{"compound": "orthorhombic MgHgZnS3", "space_group": "Imm2", "system": "(010) slab, 4.0 Å film", "method": "r2SCAN", "valence band maximum below the vacuum level [eV]": 6.10}
{"compound": "rhombohedral Ga4N3P", "space_group": "R3m", "system": "(11-20) slab, 8.3 Å film", "method": "PBEsol", "valence band maximum below the vacuum level [eV]": 4.87}
{"compound": "trigonal AlGeTe3", "space_group": "P-31m", "system": "isolated sheet, 2 layers", "method": "r2SCAN-L", "valence band maximum below the vacuum level [eV]": 5.38}
{"compound": "monoclinic NaAuSe2", "space_group": "P21/c", "system": "(100) slab, 13.6 Å film", "method": "PBEsol", "valence band maximum below the vacuum level [eV]": 5.22}
{"compound": "ScInCrF6", "space_group": "C2", "system": "(100) surface, 11.6 Å film", "method": "HSE06", "valence band maximum below the vacuum level [eV]": 6.34}
{"compound": "rock-salt KBr", "space_group": "Fm-3m", "system": "(001) surface, 19.7 Å film", "method": "HSE06", "valence band maximum below the vacuum level [eV]": 6.80, "observed": "KBr (Fm-3m): ionisation energy 8.37 eV (photoelectric threshold)"}
{"compound": "tetragonal BeHgS2", "space_group": "I-42d", "system": "(110) slab, 5.8 Å film", "method": "PBEsol+D3(BJ)", "valence band maximum below the vacuum level [eV]": 6.21}
{"compound": "Na2PtS2", "space_group": "Cmc21", "system": "(100) surface, 3.6 Å film", "method": "r2SCAN+rVV10", "valence band maximum below the vacuum level [eV]": 4.13}
{"compound": "orthorhombic RbNbS3", "space_group": "Cmc21", "system": "(010) slab, 6.1 Å film", "method": "PBEsol", "valence band maximum below the vacuum level [eV]": 4.66}
{"compound": "monoclinic InGa3Se3S", "space_group": "Pm", "system": "isolated sheet, 1 layer", "method": "PBEsol+D3", "valence band maximum below the vacuum level [eV]": 5.74}
{"compound": "In2Al3Sb5", "space_group": "I-4m2", "system": "(100) surface, 6.7 Å film", "method": "HSE06", "valence band maximum below the vacuum level [eV]": 5.08}
{"compound": "trigonal InAlAs2", "space_group": "P3m1", "system": "(11-20) slab, 4.1 Å film", "method": "LDA", "valence band maximum below the vacuum level [eV]": 5.60}